RPBE gives P on a grain-boundary Al site in L12 Al3Sc (Σ11 symmetric tilt, plane (113), axis [1-10]) (one impurity atom per 1.11 nm²) (remark: not checked against measurements) a lowest segregation energy, referenced to a substitutional site in bulk Al3Sc (negative values favour segregation) of -0.61 eV.